Calculated properties

Compound, Functional, Remark, Wad (unrelaxed) [J/m^2], Monolayer–substrate separation [Å], Work function Φ of the contact [eV], Vacuum level shift on adding the 2D layer [eV]
W(111) contact to 1L Bi2Te3, r2SCAN+rVV10, the sheet didn't stay whole, 2.67, 1.28, 4.24, 0.239
NbS2 contact to 1L Bi2Te3, r2SCAN+rVV10, -, 0.294, 3.29, 6.30, -0.814